First-principles data

- WFe2B2 in P4/mbm: r2SCAN net moment 0.73 μB per atom
- PbSn7O16 in P2: r2SCAN+rVV10 net moment 0.00 μB per atom